DFT results

rev-vdW-DF2 run on SiH2CH3 adsorbed on the Si-terminated Mo3Si(110) surface pre-covered by 11.1 C nm⁻², slab cell with a surface area of 1.35 nm² (remark: the surface itself rearranges; the layer rearranges into a lower form than its reference; may include a further rebuilding of the surface) finished: shortest adsorbate-surface Si-Si bond length = 2.35 Å, intra-adsorbate C–H bond length = 1.10 Å, intra-adsorbate C–Si bond length = 1.88 Å, intra-adsorbate Si–H bond length = 1.50 Å